First-principles data

- monoclinic CdHfRe2Fe2 [Pm, No. 6]: MACE-MPA-0 (machine-learned potential) G_VRH 64.23 GPa, Young's modulus (Voigt–Reuss–Hill average) 171.4 GPa, ω_max(Γ) of the simulation cell 251.3 1/cm, Poisson's ratio (Hill) 0.335, longitudinal sound velocity v_l (polycrystalline) 4.342 km/s, transverse wave speed c_T in a polycrystalline solid 2.165 km/s